DFT results

With HSE, we obtain for Al2MgSe2S2 (space group #5) (1:1 superlattice) a cell volume per atom of 23.8 Å3/atom.

Calculations on TiS (space group P-6m2) with HSE yield a computed energy band gap of 0.00 eV.

Calculations on CoMnGe (space group #194) with r²SCAN (remark: doubtful) yield an element-resolved orbital moment for the most magnetic element of 0.006 μ_B.

Calculations on TiZrNi2 (space group #6) (1:1 superlattice) with optB88-vdW yield an average DOS within approximately ±0.4 eV of the Fermi level of 0.870 states/eV per atom.